* Ti(NMe2)4 adsorbed on bare GaAs(110), molecular adsorbate, areal density 0.74 nm⁻²: r2SCAN+rVV10 shortest adsorbate–surface Ti–As distance 2.87 Å, shortest adsorbate–surface N–Ga distance 2.08 Å, largest Δr(Ti–N) upon adsorption 0.230 Å, largest Δr(C–N) upon adsorption 0.028 Å, largest Δr(C–H) upon adsorption -0.010 Å